{"formula": "CaYIn4", "sg": "Pmmm, #47", "xc": "r²SCAN", "interband ε2 (3 eV)": 13, "interband ε2 (5 eV)": 4.9}
{"formula": "Sc6PS5", "sg": "C2/m, #12", "xc": "r²SCAN", "interband ε2 (3 eV)": 1.1, "interband ε2 (5 eV)": 6.2}
{"formula": "Nb5W2Mo5", "sg": "C2/m, #12", "xc": "r²SCAN", "interband ε2 (3 eV)": 20, "interband ε2 (5 eV)": 22}
{"formula": "SrPdGa3", "sg": "I4mm, #107", "xc": "r²SCAN", "interband ε2 (0.5 eV)": 37, "interband ε2 (0.75 eV)": 24, "interband ε2 (1 eV)": 36, "interband ε2 (1.25 eV)": 41, "interband ε2 (1.5 eV)": 40, "interband ε2 (2 eV)": 13}
{"formula": "Tl2GeAs2Te6", "sg": "P-3, #147", "xc": "r2SCAN+rVV10", "interband ε2 (3 eV)": 18, "interband ε2 (5 eV)": 9.6}
{"formula": "tin ditelluride", "sg": "R-3m, #166", "xc": "r2SCAN+rVV10", "interband ε2 (3 eV)": 11, "interband ε2 (5 eV)": 7.5}
{"formula": "Ba2Mg3ZnGe4", "sg": "P-4m2", "xc": "r²SCAN", "interband ε2 (0.5 eV)": 18, "interband ε2 (0.75 eV)": 11, "interband ε2 (1 eV)": 6.2, "interband ε2 (1.25 eV)": 5.3, "interband ε2 (1.5 eV)": 6.3, "interband ε2 (2 eV)": 13}
{"formula": "Y4SiSe3", "sg": "Cmmm", "xc": "r²SCAN", "interband ε2 (0.5 eV)": 9.6, "interband ε2 (0.75 eV)": 8.9, "interband ε2 (1 eV)": 4.6, "interband ε2 (1.25 eV)": 3.5, "interband ε2 (1.5 eV)": 3.2, "interband ε2 (2 eV)": 5.8}
{"formula": "Hf5Zr2Co2Pd", "sg": "P4/mbm, #127", "xc": "r²SCAN", "interband ε2 (0.5 eV)": 94, "interband ε2 (0.75 eV)": 52, "interband ε2 (1 eV)": 36, "interband ε2 (1.25 eV)": 24, "interband ε2 (1.5 eV)": 18, "interband ε2 (2 eV)": 21}
{"formula": "La2AgO4", "sg": "I4/mmm", "xc": "r²SCAN", "interband ε2 (0.5 eV)": 0.00, "interband ε2 (0.75 eV)": 0.00, "interband ε2 (1 eV)": 0.00, "interband ε2 (1.25 eV)": 0.06, "interband ε2 (1.5 eV)": 0.07, "interband ε2 (2 eV)": 0.39}
{"formula": "LuMg2 Laves phase", "xc": "r²SCAN", "interband ε2 (3 eV)": 8.5, "interband ε2 (5 eV)": 4.9}
{"formula": "LaRuIn4", "sg": "Cmcm, #63", "xc": "r²SCAN", "interband ε2 (3 eV)": 13, "interband ε2 (5 eV)": 7.9}